Computed values

non-crystalline InGaZnO4, Zn atom (bonded to 4 O and 1 H; to 4 O without the defect; 1.74 Å from the defect) at interstitial H (charge -1; as H on metal; nearest metals Zn at 1.6 Å, Zn at 1.7 Å, Ga at 2.5 Å, Ga at 2.8 Å and In at 3.5 Å) by r2SCAN (remark: not checked against measurements; a learned potential made the glass; usually not the lowest form at this charge; includes a lasting rearrangement of the glass; without the cell's charged background, about 0.2 eV higher per unit of positive charge; with the core hole its sign may differ) => initial-state Zn 1s binding-energy shift (relative to its element's mean in the defect-free film) 0.10 eV, initial-state Zn 1s binding-energy shift (relative to the same atom without the defect) -0.05 eV
a-In-Zn-O (cation ratio In:Zn = 1:3), Zn atom (bonded to 4 O; 3.89 Å from the defect) at an O vacancy (charge +2; the missing O was bonded to 1 In and 3 Zn; nearest metals Zn at 1.7 Å, In at 2.0 Å, Zn at 2.6 Å, Zn at 3.1 Å and Zn at 3.2 Å) by r2SCAN (remark: not checked against measurements; a learned potential made the glass; without the cell's charged background, about 0.2 eV higher per unit of positive charge; with the core hole its sign may differ) => initial-state Zn 1s binding-energy shift (relative to its element's mean in the defect-free film) 0.18 eV, initial-state Zn 1s binding-energy shift (relative to the same atom without the defect) 0.08 eV